Computed values

compound  symmetry  functional  DOS at E_F [per eV per atom]
SrCaMg  I4mm  r²SCAN  1.18
Ce6Mg23As  Fm-3m  r²SCAN  0.65
Ir2YSi  I4_1/amd, tetragonal  r²SCAN  0.33
PtNbTi2  Ama2, orthorhombic  r²SCAN  0.59